Computed values

Crystal  Symmetry  Case  Method  Remark  γ_surf [J m⁻²]  experiment
TiNbC2  P4/mmm  (110) surface, 4.4 Å film  SevenNet-l3i5 (machine-learned potential)  -  1.75  -
hexagonal WN (11-20)  P-6m2  8.6 Å film  PBE  -  1.64  -
trigonal ordered Mg0.5Zn0.5O (11-20)  P3m1  4.9 Å film  PBE  doubtful: it includes the strain energy of another functional's geometry  1.35  -
tetragonal ordered Sn0.6Ge0.4 (100)  P4/mbm  8.0 Å film  PET-MAD-S 1.6 (machine-learned potential)  -  0.33  -
tetragonal Pb2Pd (101)  I4/mcm  9.1 Å film  PBEsol  doubtful: it includes the strain energy of another functional's geometry  0.66  -
tetragonal Bi2O2Se (101)  I4/mmm  7.4 Å film  PBE+D3(BJ)  doubtful: it includes the strain energy of another functional's geometry  0.70  -
In2GaN2As  P3m1  (11-20) surface, 5.4 Å film  PBE+D3(BJ)  doubtful: it includes the strain energy of another functional's geometry  0.82  -
Hf4NiP  P4/mcc  (101) surface, 8.0 Å film  optB86b-vdW  doubtful: it includes the strain energy of another functional's geometry  2.14  -
beta1-AlCu3 (110)  -  6.2 Å film  EAM (force field)  -  1.31  -
tetragonal HfO2 (100)  P42/nmc  8.8 Å film  LDA  -  1.86  -
PrAg2Si2  I4/mmm  (100) surface, 4.2 Å film  r2SCAN  doubtful: it includes the strain energy of another functional's geometry  1.31  -
O2-type CoLiO2 (11-20)  -  7.0 Å film  PBE+U  doubtful: it includes the strain energy of another functional's geometry  2.46  -
trigonal InBPAs (11-20)  P3m1  3.7 Å film  PET-MAD-S 1.6 (machine-learned potential)  -  0.33  -
tetragonal NiLaBN (001)  P4/nmm  22.1 Å film  PET-OMat-S (machine-learned potential)  -  0.74  -
trigonal SnO2 (0001)  P3121  12.8 Å film  r2SCAN  -  0.43  -
In2Al3P3As2  R3m  (11-20) surface, 6.1 Å film  revPBE+D3(BJ)  doubtful: it includes the strain energy of another functional's geometry  1.08  -
MgCdS2  P3m1  (11-20) surface, 4.1 Å film  PET-OMat-S (machine-learned potential)  -  0.36  -
α-Ga2O3  R-3c  (0001) surface, 4.5 Å film  PBE  -  0.96  -
CoNiAl2  P21  (100) surface, 13.7 Å film  optB88-vdW  doubtful: it includes the strain energy of another functional's geometry  1.98  -
monoclinic NiPt3Fe2 (001)  P2/m  13.2 Å film  PBE  -  1.79  -
rock salt CdO (110)  -  10.1 Å film  PBEsol  doubtful: it includes the strain energy of another functional's geometry  1.35  CdO (Fm-3m): mean surface energy = 0.5 J/m² (rough surface enthalpy from heat of dissolution of powder, heat of solution calorimetry)
HfZrO4  P21  (001) surface, 15.8 Å film  PBE  -  1.99  -
CsCl-type FeTi (110)  -  6.2 Å film  r2SCAN  doubtful  3.04  -
tetragonal NiLaSi (110)  I41md  5.8 Å film  LDA  -  1.40  -
wurtzite GaSb  P63mc  (11-20) surface, 10.7 Å film  LDA  -  0.58  -
face-centered cubic Mg (001)  -  11.3 Å film  PBE  -  0.70  Mg (P63/mmc): mean surface energy = 0.79 J/m²
monoclinic In6CuAg (110)  C2/m  3.9 Å film  r2SCAN  doubtful: it includes the strain energy of another functional's geometry  0.53  -
fluorite-type Ga2Au (111)  -  7.0 Å film  PBEsol  -  0.77  -
orthorhombic CrTiO4 (100)  Cmmm  12.7 Å film  optB88-vdW  doubtful: it includes the strain energy of another functional's geometry  0.97  -
tetragonal NiCoSi4 (101)  P4/mmm  6.2 Å film  PET-OMat-S (machine-learned potential)  -  1.29  -
tetragonal TaP (110)  I41md  5.9 Å film  PET-MAD-S 1.6+D3(BJ) (machine-learned potential)  -  2.70  -
Ag  Fm-3m  (111) surface, 11.7 Å film  PBE  doubtful: it includes the strain energy of another functional's geometry  0.68  Ag (Fm-3m): mean surface energy = 1.14 J/m² (crystal-vapour)